KMg4SbBi2 (P4/mmm) by PBEsol -> atomic volume 31 Å3/atom
Pb4S3SeTe4 (P3m1) by BEEF-vdW (remark: doubtful: it relaxed to a cell whose proportions differ from the given one's by over 8%) -> near-Fermi-level density of states (DOS, window half-width ≈ 0.4 eV) 0.751 states/eV per atom
Sb4SSeTe4 (Pm) by BEEF-vdW -> calculated bandgap 0.5 eV
CuIn2AsSe2 (I-4m2) by PET-OMAD-S (machine-learned potential) -> atomic volume 25 Å3/atom